DFT results

| compound | symmetry | method | remark | magnetic moment [μB per atom] |
|---|---|---|---|---|
| ZnTlBr3 | P212121, no. 19 | r2SCAN+rVV10 | - | 0.00 |
| HgK2O2 | I4/mmm, no. 139 | r2SCAN+rVV10 | - | 0.00 |
| tantalum oxytrifluoride | Cmcm, no. 63 | r²SCAN | - | 0.00 |
| YOF | Fddd | PBEsol | - | 0.00 |
| HgPdSrBa | F-43m, no. 216 | r2SCAN+rVV10 | - | 0.00 |
| β-silicon carbide | - | r2SCAN+rVV10 | - | 0.00 |
| CrTiO5 | P-1 | r2SCAN+rVV10 | - | 0.00 |
| Ni2SmGe2 | I4/mmm, no. 139 | r²SCAN | 4f moments left out | 0.00 |
| half-Heusler SnPtTh | - | r2SCAN+rVV10 | - | 0.00 |
| W3Ta5ZrAc | P4/nmm, no. 129 | r²SCAN | - | 0.00 |
| MgO2 | Pa-3 | r²SCAN | - | 0.00 |
| CaNaSb | F-43m, no. 216 | r2SCAN+rVV10 | - | 0.00 |